HSE06 on r²SCAN+rVV10 geometries run on free-standing ZrO₂ slab (parent phase: polar orthorhombic Pca21, orientation: (011), cation layers: 8), ε_biaxial = -1.5%, bare slab, polar axis ∥ [001] (remark: not checked against measurements) finished: energy of the equally strained crystal that it was cut from relative to the bulk monoclinic (P21/c) phase without strain = 77.4 meV per cation
LDA on r²SCAN+rVV10 geometries run on a free-standing (111) film of 5 cation layers cut from non-polar orthorhombic (Pbcn) Hf0.5Zr0.5O2, indexed on a 4.9 × 5.7 × 5.2 Å cell, Hf and Zr in alternate planes, at -1.5% biaxial strain, bare (remark: not checked against measurements) finished: energy of the equally strained crystal that it was cut from relative to the bulk monoclinic (P21/c) phase without strain = 191.4 meV per cation